Calculated properties

Within a mean-field microkinetic model on rev-vdW-DF2 (worse than guessing on published processes), thermal ALD of Ru on Ru(0001) using Ru(chd)(CO)3 and (CH3)3CNH2 (doses: 10 Pa for 2 s then 100 Pa for 10 s, with 5 s purges, chd: 1,3-cyclohexadiene) (remark: this model missed its lab check; the model has no sink for the precursor's carbon, so any that stays limits growth; by-products leave only because the model's crowding weakens their binding; unlimited, CVD-like growth from an endless supply of gas, with solid C favoured; not yet steady) is found to have a net Ru growth per cycle (300 °C) of 47 atoms/nm².